Sc3S4 [C2/m, no. 12] by DFT (r2SCAN) -> magnetic moment 0.00 μB/atom
MnB2 [R-3m] by DFT (r2SCAN) -> magnetic moment 0.00 μB/atom [lab value: MnB2 (AlB2 type, P6/mmm): saturation moment per atom = 0.0833 μB (bulk magnetic measurements)]